## lead niobate (C2/m), -3% equibiaxial strain in (001)
HSE06 results
maximum first-shell bond length around lead: 2.553 Å
out-of-plane strain normal to (001): 2.980 %

## Ti₃WRu₂ (P4/mmm)
PET-MAD-S 1.6 (machine-learned potential) results
remark: without LO-TO splitting
maximum zone-center phonon frequency (no LO-TO splitting): 345 1/cm